Computed values

| crystal | space group | functional | result |
|---|---|---|---|
| Ag2ZnCoS3 | Cc | r2SCAN+rVV10 | theoretical density 5.37 g/cm³; formation energy with respect to competing phases 166 meV atom⁻¹; cohesive energy 3.52 eV per atom |
| Mg2IrO4 | P2/m | DFT-r2SCAN | theoretical density 7.31 g/cm³; formation energy with respect to competing phases 51 meV atom⁻¹; cohesive energy 5.18 eV per atom; electronic density of states at the Fermi level N(EF) 0.19 per eV per atom |
| Bi4O2(SO4)S3 | P1 | r2SCAN+rVV10 | theoretical density 7.16 g/cm³; formation energy with respect to competing phases 70 meV atom⁻¹; cohesive energy 3.92 eV per atom |
| Hg4SiO4 | P1 | r2SCAN+rVV10 | theoretical density 9.53 g/cm³; formation energy with respect to competing phases 34 meV atom⁻¹; cohesive energy 3.34 eV per atom |